Simulation summary

r2SCAN + harmonic transition-state theory gives a dangling bond of C3≡Si• type near the SiO$_2$/4H-SiC(1-100) interface (0.3 Å into the 4H-SiC from interface 2, total charge 0, reaction: Si• + H2 → Si-H + H) (remark: one path at one site in one model; a doubtful saddle; no saddle lies above both ends; only H's modes are counted; no tunnelling; the same calculation in HSE06 missed its lab check) a k$_f$,H/k$_f$,D at 125 °C of 2.6 and a k$_f$,H/k$_f$,D at 400 °C of 1.8.

r2SCAN + harmonic transition-state theory gives a trivalent silicon defect bonded to three Si atoms near the interface of HfO$_2$/SiO$_2$ on Si(001) (0.6 Å into the Si from interface 4, the lower (001) face of Si against SiO2, total charge 0, reaction: Si• + H2 → Si-H + H) (remark: one path at one site in one model; the released atom ends up bonded, not free; an end point may not be fully relaxed; more than one step, with one saddle converged; only H's modes are counted; no tunnelling; the same calculation in HSE06 missed its lab check) a k$_f$,H/k$_f$,D at 125 °C of 4.8 and a k$_f$,H/k$_f$,D at 400 °C of 2.8.

r2SCAN + harmonic transition-state theory predicts that a regular Si-N bond near the interface of nitrided SiO2 on Si(001) (1.5 Å into the amorphous SiO2 from interface 1, total charge 0, reaction: Si-N + H2 → Si-H + H-N) (remark: one path at one site in one model; may include a change elsewhere in the stack; the reactants have a lower arrangement; only H's modes are counted; no tunnelling; not checked against measurements) has a k$_f$,H/k$_f$,D at 125 °C of 1.9 and a k$_f$,H/k$_f$,D at 400 °C of 1.9.

r2SCAN + harmonic transition-state theory predicts that near-interface regular oxygen atom, a-Al$_2$O$_3$ on a-InGaZn$_4$O$_7$ (2.6 Å into the amorphous InGaZn4O7 from interface 2, total charge +1, reaction: O-H → H on another O, sought towards the channel's middle) (remark: one path at one site in one model; only H's modes are counted, with one too many at the saddle; no tunnelling; not checked against measurements) has a k$_f$,H/k$_f$,D at 125 °C of 1.0, a k$_f$,H/k$_f$,D at 400 °C of 1.1, a hydrogen/deuterium rate ratio of the back reaction at 125 °C of 1.0 and a hydrogen/deuterium rate ratio of the back reaction at 400 °C of 1.1.